Simulation summary

Within DFT-PBEsol, the (101̄0) surface plane of TiCrP (P6̄2m, hexagonal) (5.5-Å-thick slab) (remark: doubtful) is found to have a surface energy of 2.83 J m⁻².
Within MACE-MPA-0 (machine-learned potential), the (001) surface plane of B1 tantalum(IV) carbide (8.9-Å-thick slab) is found to have a surface energy of 1.93 J m⁻². In experiments on TaC (phase not stated), the mean surface energy is 1.29 J/m² (1373 K).
The (110) surface plane of zinc-blende cadmium(II) telluride (F4̄3m, cubic) (9.4-Å-thick slab) was studied in DFT-PBE, where its surface energy equals 0.20 J m⁻².
Within PET-OMAD-S (machine-learned potential), the (010) surface plane of InAl₂GaAs₃Sb (Cm, monoclinic) (4.2-Å-thick slab) is found to have a surface energy of 0.54 J m⁻².
The (100) surface plane of Co₂HfSi₂ (I4/mmm, tetragonal) (3.7-Å-thick slab) was studied in DFT-PBEsol, where its surface energy equals 2.61 J m⁻².
Within DFT-r2SCAN, the (010) surface plane of Sn₂Ge₄Se₃Te₃ (Cm, monoclinic) (6.3-Å-thick slab) (remark: doubtful: it includes the strain energy of another functional's geometry) is found to have a surface energy of 0.32 J m⁻².
Within DFT-PBE, the (10-10) surface of HfZr2CN2 (P-3m1) (8.4 Å film) (remark: doubtful: it includes the strain energy of another functional's geometry) is found to have a surface energy of 2.71 J m⁻².
Within DFT-PBEsol, the (001) surface plane of IrCoGe₂ (P2₁, monoclinic) (4.8-Å-thick slab) is found to have a surface energy of 1.34 J m⁻².